First-principles data

Within HSE06 ΔSCF on r²SCAN+rVV10 geometries, a Si atom (bonded to F and 3 C) of intact adsorbed SiMe3F on hydroxyl-covered monoclinic HfO2(-111) with OH densities of 2.3 nm⁻² (terminal) and 2.3 nm⁻² (bridging) (coverage = 0.76/nm2) (remark: its lab check passed, but had no case like this; at best metastable, as a reacted form is lower) is found to have a Si 2p3/2 core-level binding energy (CLBE, from the surface's pre-adsorption vacuum level, aligned to one measured peak) of 107.15 eV. GaN:Bi (P63mc, [Bi] = 1.2×10²¹ cm⁻³, 2.78% of N sites) (periodic charge-neutral doping, pristine r2SCAN lattice constants, SOC not included) was studied in DFT (r2SCAN) (remark: the same calculation in HSE06 missed its lab check; other states lie between the host-like edges), where its calculated bandgap shift upon doping, measured between the host-like band edges equals 0.161 eV.